Computed values

GeSiN2O (space group Cm) (-3.6% biaxial strain in the (001) plane, other dimensions held) was studied in PBEsol, where its mean distance to the closest neighbouring atom equals 1.693 angstrom and its distance from germanium to the furthest atom in its first coordination sphere equals 1.828 angstrom.

C₃ScTl₃ (space group #194) was studied in PBE, where its electronic DOS in a window of about ±0.4 eV centered on the Fermi energy equals 0.272 states/eV per atom, its isotropic shear modulus μ (Hill approximation) equals 36.27 GPa, its modulus of elasticity (Hill average) equals 93.30 GPa, its elastic stiffness constant C11 equals 166.0 GPa, its elastic stiffness constant C12 equals 83.46 GPa and its elastic stiffness constant C13 equals 38.15 GPa.

GaGe₂SbTe₅ (space group #156) was studied in LDA, where its electronic DOS in a window of about ±0.2 eV centered on the Fermi energy equals 0.271 states/eV per atom.

Measurements on CMnO3 (R-3c) find a = 4.777, c = 15.664 Å (calcite type (rhodochrosite), 299 K, X-ray diffraction) and a density of 3.7 g/cm³ (rhombohedral, single crystal). rhodochrosite (CMnO₃) (space group #167) was studied in PBE (remark: not the ground state), where its unit-cell parameter a equals 4.805 angstrom, its unit-cell edge length c equals 15.79 angstrom, its theoretical density equals 3.626 g/cm3, its mean distance to the closest neighbouring atom equals 1.478 angstrom, its distance from manganese to the closest atom in its first coordination shell equals 2.210 angstrom and its distance from manganese to the furthest atom in its first coordination sphere equals 2.210 angstrom.